Calculated properties

Task: estimate the r²SCAN+SOC result for tetragonal intermetallic CrCoPt₂ in P4/mmm (remark: doubtful: the cells may be in different spin or electronic states, so their differences needn't come from the stated change).
Answer: net moment 1.18 μB per atom

Task: estimate the WC result for tetragonal intermetallic Sc₃CoAg₂ in P4/mmm.
Answer: net moment 0.07 μB per atom

Q: What does MS1 give for tetragonal HgMn₆Se₇ (mercury manganese selenide) in I4̄m2?
A: The net moment is 2.14 μB per atom.

Task: estimate the MGGAC result for tetragonal intermetallic FeSnAl in I4mm (on the lattice of FeGaAl).
Answer: net moment 0.33 μB per atom

Task: estimate the DFT-PBEsol result for trigonal HfVS₃Te in P3m1 (-3% biaxial strain in the (0001) plane).
Answer: net moment 0.17 μB per atom

Task: estimate the TM result for tetragonal Na₃MoO₄ (sodium molybdenum oxide) in I4̄2m.
Answer: net moment 0.12 μB per atom

Task: estimate the DFT-r2SCAN result for KRuO3 in P21/c (+0.5% biaxial strain in the (001) plane).
Answer: net moment 0.20 μB per atom

Q: What does MGGAC give for tetragonal intermetallic ErZrBi in P4/nmm (at 6 GPa)?
A: The net moment is 0.93 μB per atom.

Q: What does DFT-PBEsol give for tetragonal VNi₂Si₂ (vanadium nickel silicide) in I4/mmm?
A: The net moment is 0.19 μB per atom.

Task: estimate the DFT-r2SCAN result for MnTcF6 in Fm-3m (spins alternating (111) planes).
Answer: net moment 0.00 μB per atom

Task: estimate the HISS result for rhombohedral Mn₂V₃AlS₈ (manganese vanadium aluminum sulfide) in R3̄m (on the lattice of Mn2Cr3AlS8).
Answer: net moment 0.29 μB per atom

Q: What does WC give for KTlRuF6 in F-43m?
A: The net moment is 0.22 μB per atom.

Task: estimate the rev-vdW-DF2 result for trigonal NiGeS₃ in P3̄1m.
Answer: net moment 0.09 μB per atom

Q: What does DFT-r2SCAN give for MnCo2Ga3 in P4/mmm?
A: The net moment is 0.44 μB per atom.

Task: estimate the MS-PBEl result for Nb3Fe2Cu in P4/mmm.
Answer: net moment 0.39 μB per atom

Q: What does DFT (LDA) give for cubic intermetallic YCrNi₄ in F4̄3m?
A: The net moment is 0.82 μB per atom.

Q: What does DFT (LDA) give for tetragonal intermetallic Sc₄CoCu₃ in P4/mmm (-2.4% biaxial strain in the (001) plane) (remark: doubtful)?
A: The net moment is 0.02 μB per atom.

Q: What does DFT (LDA) give for tetragonal intermetallic MnVRh₂ in P4/mmm (remark: not the ground state)?
A: The net moment is 0.44 μB per atom.

Q: What does DFT (LDA) give for orthorhombic intermetallic W₂Co₂Ni₃ in Cmmm (spins 120° spiral)?
A: The net moment is 0.00 μB per atom.

Task: estimate the r²SCAN+rVV10 result for cubic Ba₂CrNbO₆ (barium chromium niobium oxide) in Fm3̄m (+1.6% uniaxial strain along [111], other dimensions held) (remark: not the ground state).
Answer: net moment 0.30 μB per atom

Q: What does DFT-r2SCAN give for Y2Mn3FeSi4 in P-4m2 (+3% shear strain between [001] and [110])?
A: The net moment is 0.77 μB per atom.

Task: estimate the PBEsol+SOC result for rhombohedral LaNiO₂ (lanthanum nickel oxide) in R3̄m (on the lattice of GdNiO2).
Answer: net moment 0.25 μB per atom

Task: estimate the mBEEF result for FePbTeO6 in P312.
Answer: net moment 0.22 μB per atom

As measured, unstrained LaFeO3 (orthorhombic perovskite, Pnma) has a saturation moment per atom of 0.0088 μB (single crystal, in a saturating field, weak ferromagnetic moment of canted antiferromagnet, bulk).
Q: What does DFT-HSE06 give for orthorhombic LaFeO₃ (lanthanum iron oxide) in Imma (-1.6% biaxial strain in the (001) plane)?
A: The net moment is 1.00 μB per atom.

Task: estimate the rVV10 result for monoclinic MgCu₂Cl₆ (magnesium copper chloride) in C2/m.
Answer: net moment 0.22 μB per atom

Q: What does HSEsol give for ErAlH6 in R-3m?
A: The net moment is 0.38 μB per atom.

Task: estimate the DFT-HSE06 result for cubic intermetallic Mn₄Co₈ZnIn₃ in Pm3̄m (+1% biaxial strain in the (110) plane).
Answer: net moment 1.78 μB per atom

In experiments on unstrained Co2B (Al2Cu type, I4/mcm), the saturation moment per atom is 0.507 μB (bulk magnetic measurements).
Q: What does DFT-HSE06 give for tetragonal Co₂B (cobalt boride) in I4/mcm (+1% uniaxial strain along [110]) (remark: doubtful: the cells may differ in a second way, such as a distortion that only some of them made, so their differences needn't come from the stated change)?
A: The net moment is 0.99 μB per atom.

Q: What does DFT-HSE06 give for MnPdSeS3 in Cm (+0.8% uniaxial strain along [010])?
A: The net moment is 0.50 μB per atom.

Task: estimate the DFT-r2SCAN result for trigonal CuCoRhF₆ (copper cobalt rhodium fluoride) in P312.
Answer: net moment 0.33 μB per atom

Task: estimate the DFT (LDA) result for monoclinic Pb₂Cu₂Cr₂TeS₅ in Pm.
Answer: net moment 0.50 μB per atom

Q: What does DFT-HSE06 give for KNp2Te6 in Immm (+3% biaxial strain in the (001) plane) (remark: doubtful: the k-points may have missed a band edge, or a crossing of bands)?
A: The net moment is 0.78 μB per atom.